We ran r2SCAN+D3(BJ) on Pd4Te3SeBr8 (Cm, monoclinic) (in the Pd4Te3SeI8 lattice) and found that its electron effective mass is 1.31 m₀. We ran optB88-vdW on Sc2Bi2Sb2Te9 (Cm, monoclinic) and found that its electron effective mass is 0.84 m₀.